{"compound": "a rearranged form of α-cristobalite SiO2(101) with NH2, after replacing 3.7 NH2 per nm² by Cl", "system": "1.63 nm² cell", "method": "r2SCAN+rVV10", "remark": "from a provisional projection; the surface is metastable, as it has a lower form", "ICOHP(Cl-Si), mean for added Cl bonded to 1 Si [eV]": -8.15, "mean Cl-Si bond order (ICOBI) for added Cl bonded to 1 Si": 0.90}
{"compound": "gaseous NbH4", "system": "name: niobium tetrahydride", "method": "ωB97X-D3(BJ)", "zero-point energy [eV]": 0.624, "smallest harmonic wavenumber [cm⁻¹]": 407, "highest harmonic vibrational frequency [cm⁻¹]": 1901}
{"compound": "HCl(ads) → Cl(ads) + H(ads) on Rh(111) with 4.0 Cl atoms per nm² preadsorbed", "system": "1.01 nm² cell", "method": "rev-vdW-DF2", "remark": "not checked against measurements; an adsorbed state may be short-lived", "reaction energy for separately adsorbed reactants and products [eV]": -1.01}
{"compound": "Si", "system": "W_i, in the growth that favours it most, with chemical potentials relative to the elements of -0.93 eV for W", "method": "r2SCAN with HSE06 band edges", "remark": "a lower state may be missing; the defect may not keep this charge in a larger cell; not checked against measurements", "formation energy at the VBM for charge state -2 [eV]": 7.25}